DFT results

half-Heusler LuPtBi in F-43m, (110) surface, 9.2 Å film by DFT-LDA → ionization energy 4.01 eV
(110)-oriented tetragonal ordered Rb0.5K0.5Cl surface in P4/mmm, 13.1 Å thin film by GGA-PBE → mean distance to the nearest neighbour 3.219 Å, distance between the film's outermost nuclei 9.967 Å, shortest distance between two atoms 3.152 Å
cubic O4SnTi in F-43m, Sb dopant on a Ti site (SbTi), 1/4 substitution by GGA-PBEsol → lattice constant a 8.698 Å, mean distance from the doped site to its 4 nearest neighbours 1.920 Å, change in volume per atom 3.198 %
CrPAs in C2/m, (100) surface, 14.6 Å film by GGA-PBE (remark: doubtful) → work function 4.47 eV
rhombohedral AsGa2N in R3m by PET-MAD-S 1.6 (machine-learned potential) → volume 16.7 Å³/atom
orthorhombic AsIn6P5 in C222 by r²SCAN → calculated widest gap near the Fermi level 0.858 eV, calculated gap between filled and empty levels 0.858 eV
tetragonal InPd in P4/mmm, Hg dopant on an In site (HgIn), biaxial ε∥ = +1% on (001), 6.25% Hg by GGA-PBE → lattice constant a 3.339 Å, lattice constant c 3.247 Å, mean distance from the doped site to its 8 nearest neighbours 2.925 Å, change in volume per atom -0.332 %
orthorhombic GaIn4PSb4 in Imm2 by GGA-PBEsol → energy of formation -0.07 eV/atom